{"compound": "ZrSc4O", "space_group": "No. 15", "system": "(100) surface plane, outermost layer a half layer of O, subsurface Sc", "method": "r2SCAN", "electron work function [eV]": 3.1}
{"compound": "Co3CeB2", "space_group": "No. 191", "system": "(0001) surface plane, outermost layer 3 Co, subsurface CeB2", "method": "r2SCAN", "electron work function [eV]": 4.6}